Relaxed structures from a DFT study of Zn on Ga's site next to interstitial Li in Ga2O3 (C2/m); on the Ga site with 4 O at a mean 1.84 Å

They can include metastable forms, forms that only their symmetry keeps from distorting, and reference structures, such as a clean host or a free molecule. Many lattices were held, and may come from another functional. Learned potentials proposed many of the starting structures, and made any amorphous part.

A supercell with the defect (67 Ga, 1 Li, 102 O and 1 Zn atoms, charge +1, net moment 1 μB), relaxed in HSE06:
171
Lattice="-3.3507 -4.5598 -11.2842 -1.3888 -12.1593 5.641 -10.8679 6.0797 -5.6454" pbc="T T T"
Ga -13.522 1.507 -15.269
O -13.067 -4.567 -13.49
O -13.059 -1.532 -13.489
O -13.059 1.515 -13.496
Ga -10.176 -3.041 -12.937
Ga -10.18 -0.01 -12.945
O -9.187 -1.523 -12.653
O -9.19 -4.561 -12.635
Ga -13.414 -6.077 -12.335
Ga -13.409 -3.046 -12.33
Ga -13.389 -0.011 -12.335
O -5.385 -4.558 -11.653
O -11.52 -6.077 -11.64
O -11.517 -3.048 -11.645
O -11.515 -0.01 -11.642
O -13.566 -7.589 -10.928
O -7.435 -6.081 -10.921
O -13.581 -4.558 -10.902
O -7.443 -3.049 -10.913
O -13.569 -1.54 -10.903
Ga -11.694 -10.629 -10.239
Ga -11.673 -7.594 -10.243
Ga -5.548 -6.089 -10.24
Ga -11.664 -4.548 -10.248
Ga -5.553 -3.052 -10.241
Ga -11.658 -1.52 -10.224
Ga -11.681 1.517 -10.232
O -9.766 -7.594 -9.91
O -3.642 -6.09 -9.912
O -9.764 -4.566 -9.866
O -9.747 -1.506 -9.905
O -9.772 1.522 -9.909
Ga -8.777 -9.114 -9.629
Ga -8.767 -6.082 -9.623
Ga -8.781 -3.036 -9.615
Ga -8.767 0.013 -9.608
O -12.029 -12.148 -9.078
O -12.035 -9.107 -9.083
O -5.9 -7.608 -9.083
O -12.001 -6.057 -9.062
O -5.887 -4.57 -9.075
O -11.916 -3.048 -9.064
O -5.908 -1.539 -9.08
O -12.025 -0.001 -9.072
O -12.029 3.051 -9.086
O -8.322 -9.123 -7.854
O -8.24 0.048 -7.854
O -8.319 -12.166 -7.842
O -8.339 -6.075 -7.839
O -8.371 -3.056 -7.827
Ga -5.448 -10.643 -7.327
Ga -11.563 -9.143 -7.313
Ga -5.433 -7.61 -7.313
Ga -11.611 -6.148 -7.296
Ga -5.385 -4.57 -7.314
Ga -5.429 -1.529 -7.313
Ga -11.54 0.026 -7.303
Ga -11.571 3.061 -7.31
Zn -11.318 -2.983 -7.174
O -4.455 -12.156 -7.013
O -10.576 -10.653 -7.018
O -4.448 -9.132 -7.027
O -10.578 -7.623 -7.014
O -4.428 -6.101 -7.011
O -4.426 -3.037 -7.02
O -10.451 -1.369 -6.957
O -10.568 1.559 -7.022
O -10.586 4.582 -7.03
O -10.536 -4.684 -6.752
Ga -8.672 -13.684 -6.678
Ga -8.665 -10.644 -6.692
Ga -8.657 -7.611 -6.693
Ga -8.536 -4.569 -6.653
Ga -2.521 -3.04 -6.695
Ga -8.605 -1.472 -6.694
Ga -8.666 1.542 -6.682
O -6.781 -13.69 -6.014
O -6.781 -10.646 -6.02
O -12.904 -9.113 -6.013
O -6.769 -7.605 -6.015
O -12.951 -6.06 -6.033
O -6.716 -4.563 -6.002
O -6.758 -1.52 -6.004
O -6.786 1.538 -5.988
O -8.833 -12.163 -5.284
O -8.839 -9.12 -5.285
O -8.779 -6.1 -5.269
O -2.692 -4.561 -5.283
O -8.778 -3.049 -5.273
O -2.703 -1.505 -5.284
O -8.8 0.032 -5.253
O -8.838 3.056 -5.278
Ga -6.965 -12.178 -4.607
Ga -6.963 -9.125 -4.614
Ga -13.079 -7.595 -4.599
Ga -6.925 -6.084 -4.582
Ga -6.913 -3.028 -4.574
Ga -6.95 0.015 -4.573
Ga -6.958 3.052 -4.591
O -11.086 -4.56 -4.513
O -5.028 -15.213 -4.284
O -5.059 -12.2 -4.282
O -5.06 -9.123 -4.303
O -11.159 -7.591 -4.295
O -5.031 -6.057 -4.274
O -5.013 -3.033 -4.267
O -11.146 -1.534 -4.282
O -5.045 -0.007 -4.262
O -11.164 1.509 -4.282
Ga -4.041 -13.699 -3.991
Ga -4.123 -10.669 -4.028
Ga -10.178 -9.118 -3.981
Ga -4.099 -7.59 -4.022
Ga -10.133 -6.105 -4.004
Ga -4.023 -4.549 -3.985
Ga -10.117 -3.018 -4
Ga -4.034 -1.512 -3.977
Ga -10.167 -0.004 -3.987
Ga -10.177 3.027 -3.978
O -7.287 -10.647 -3.46
O -7.284 -7.601 -3.445
O -7.27 -4.557 -3.434
O -7.283 -1.517 -3.424
O -7.274 1.534 -3.423
Li -2.515 -9.149 -2.477
O -3.582 -13.668 -2.218
O -3.65 -10.59 -2.231
O -9.706 -9.096 -2.211
O -3.632 -7.67 -2.227
O -9.732 -6.058 -2.231
O -3.582 -4.569 -2.21
O -9.728 -3.049 -2.222
O -3.573 -1.516 -2.205
O -3.587 1.516 -2.195
Ga -6.887 -10.656 -1.68
Ga -6.871 -7.582 -1.668
Ga -6.815 -4.558 -1.659
Ga -6.822 -1.519 -1.652
O -5.854 -12.152 -1.39
O -5.925 -9.122 -1.368
O -5.837 -6.089 -1.384
O -11.957 -4.546 -1.419
O -5.831 -3.038 -1.369
Ga -3.96 -12.159 -1.072
Ga -10.072 -7.586 -1.05
Ga -3.926 -6.087 -1.067
Ga -3.92 -3.043 -1.05
Ga -10.055 -4.554 -1.046
Ga -3.926 -0.005 -1.036
Ga -4.119 -9.113 -0.866
O -2.118 -9.126 -0.397
O -8.19 -7.572 -0.363
O -2.051 -6.104 -0.389
O -8.166 -4.55 -0.371
O -2.039 -3.044 -0.366
O -10.229 -6.065 0.349
O -4.158 -10.646 0.373
O -4.138 -7.589 0.375
O -4.091 -4.567 0.353
Ga -2.241 -10.613 0.983
Ga -2.188 -7.616 1.004
Ga -2.208 -4.57 1.041
O -6.432 -9.105 1.373
O -6.435 -6.061 1.372
Ga -5.485 -10.639 1.697
Ga -5.467 -7.578 1.691
O -2.497 -12.121 2.172
O -2.506 -9.132 2.183
O -2.542 -6.102 2.18
Ga -2.093 -12.139 3.965
Ga -2.093 -9.111 3.971
